Simulation summary

| crystal | space group | system | theory | remark | result |
|---|---|---|---|---|---|
| W3TaS4Se4 | Imm2, orthorhombic | -1.6% (010) biaxial strain | rVV10 | - | volume 19.9 A^3/atom |
| ZnAu6Nb | P4/mmm, tetragonal | - | hybrid DFT (HSE06) | - | volume 17.4 A^3/atom |
| Mg2Ge3ZnS6 | P2/m, monoclinic | under an applied pressure of 9 GPa | CHGNet 0.3.0 (machine-learned potential) | - | volume 16.6 A^3/atom |
| Bi5VCa4O13 | Pm, monoclinic | - | DFT (r2SCAN) | - | magnetic moment 0.09 μB per atom |
| Sc3Ag3MnSe8 | R-3m | - | hybrid DFT (HSE06) | doubtful: it includes the strain energy of another functional's geometry | formation enthalpy -1.09 eV/atom |
| PtTaGe | Pnma, orthorhombic | - | DFT (r2SCAN) | - | formation enthalpy -0.44 eV/atom |
| CBr2Se4 | Pna21 | - | HSE06+D3 | - | calculated direct gap E_g,dir 2.657 eV |
| CoVGe2 | P4/nmm, tetragonal | - | DFT (r2SCAN) | - | DOS near E_F (about ±0.2 eV) 0.695 states/eV per atom |
| MnPt4Co5 | P4/m | - | SevenNet-0 (machine-learned potential) | without LO-TO splitting | highest optical phonon frequency at Γ 188 cm-1 |
| Ga3B4N6As | R3m, rhombohedral | - | DFT-PBEsol | - | calculated E_g 0.00 eV |
| MoTa2Se2Te4 | P3m1, trigonal | - | PBEsol+DMFT | - | max. long-lived d moment (PM state) 0.103 μB; highest instantaneous on-site magnetic moment of the d electrons 1.804 μB; quasi-particle mass in units of the bare band mass 1.012 |
| Sn4Au3 | R-3m, rhombohedral | - | DFT-PBEsol | - | lowest optical-branch frequency at the BZ center (negative for an imaginary mode) 31.85 cm-1 |